We ran PBEsol on randomly distributed substitutional S on Rh sites in Rh (metallic rhodium) (Fm-3m) (2.9 per 100 lattice sites) (remark: not fully relaxed) and found that its shortest S–S distance is 3.16 Å, its d_min(S–Rh) is 2.25 Å and its shortest Rh–Rh distance is 2.60 Å.

When randomly distributed substitutional S on Si sites in NiSi (nickel monosilicide) (Pnma) (3.1 per 100 lattice sites, or 6% of the Si sites) is calculated with PBEsol, the shortest S–S distance is 2.88 Å, the d_min(S–Si) is 2.67 Å, the d_min(S–Ni) is 2.18 Å, the shortest Si–Si distance is 2.61 Å, the d_min(Si–Ni) is 2.24 Å and the shortest Ni–Ni distance is 2.60 Å.